First-principles data

Task: estimate the rev-vdW-DF2//r²SCAN+rVV10 result for the reaction CoCp(CO)2 → Co(C5H5)(CO)* + CO (CoCp(CO)2 = dicarbonyl(cyclopentadienyl)cobalt) at a full inhibitor layer of bis(dimethylamino)dimethylsilane (bound by SiMe2(NMe2)2 + H* → SiC4H12N* + C2H7N; 0.7 per nm²) on model SiOCH: methylated a-SiO₂, 2.8 Si-CH₃ nm⁻², 1.4 OH nm⁻² (surface cell area 1.45 nm²) (remark: not checked against measurements; one patch of a glass that a learned potential made; the slab may have a lower form).
Answer: apparent barrier (transition state vs. separated reactants) 2.14 eV, activation barrier from the adsorbed state 2.64 eV, shift of the transition-state energy by the inhibitor, inhibited less uninhibited surface, each at its best site 0.85 eV, energy change of reaction from isolated reactants to adsorbed products 1.93 eV and reaction energy to the fully separated products, referenced to the separated reactants 2.06 eV

Q: What does optB88-vdW//r²SCAN+rVV10 give for the reaction [C6H6N]* + AlMe3 → Me* + [C6H6N]AlMe2* (AlMe3 = trimethylaluminium) at a full inhibitor layer of aniline (bound by aniline → C6H6N* + ½ H2; 1.9 per nm²) on bare Ru(0001) (1.57 nm² cell) (remark: not checked against measurements; a higher saddle may lie on the way; from a constrained structure, not a true saddle)?
A: The apparent barrier (transition state vs. separated reactants) is -1.06 eV and the activation barrier from the adsorbed state is 0.41 eV.

Task: estimate the optB88-vdW//r²SCAN+rVV10 result for the reaction Hf(NMe2)4 → C8H23HfN4* + H* (by C-H scission; Hf(NMe2)4 = tetrakis(dimethylamido)hafnium) at a full inhibitor layer of 1,3-dimethylimidazol-2-ylidene (bound by IMe → C5H7N2* + ½ H2; 3.4 per nm²) on bare W(110) (1.48 nm² cell) (remark: not checked against measurements).
Answer: apparent barrier (transition state vs. separated reactants) 0.78 eV, activation barrier from the adsorbed state 1.66 eV, shift of the transition-state energy by the inhibitor, inhibited less uninhibited surface, each at its best site 3.71 eV and energy change of reaction from isolated reactants to adsorbed products 0.12 eV

Task: estimate the r²SCAN+rVV10 result for the reaction [C2H5O]* + Hf(NMe2)4 → NMe2* + [C2H5O]Hf(NMe2)3 (Hf(NMe2)4 = tetrakis(dimethylamido)hafnium) at a full inhibitor layer of ethanol (bound by EtOH + OH* → C2H5O* + H2O; 5.4 per nm²) on a-Al₂O₃ (7.2 OH/nm²) (surface cell area 1.11 nm²) (remark: not checked against measurements; from a constrained structure, not a true saddle; one patch of a glass that a learned potential made; the products lie above the transition state; the slab has a lower form).
Answer: apparent barrier (transition state vs. separated reactants) 0.24 eV

Task: estimate the ωB97M-V//r²SCAN+rVV10 result for the reaction [C2H4S2]H* + MoO2Cl2 → [C2H4S2]MoO2Cl* + HCl at a full inhibitor layer of 1,2-ethanedithiol (bound by ethanedithiol + NH2* → C2H5S2* + NH3; 3.4 per nm²), less one molecule per cell, on amorphous Si3N4 with 4.3 NH2 and 4.3 NH per nm² (1.16 nm² cell) (remark: not checked against measurements; its edge-sharing tetrahedra may be unusually reactive; one patch of a glass that a learned potential made; the reference layer relaxed to a lower form; the slab has a lower form).
Answer: apparent barrier (transition state vs. separated reactants) 0.22 eV, activation barrier from the adsorbed state 1.18 eV, energy change of reaction from isolated reactants to adsorbed products -0.15 eV and reaction energy to the fully separated products, referenced to the separated reactants 0.03 eV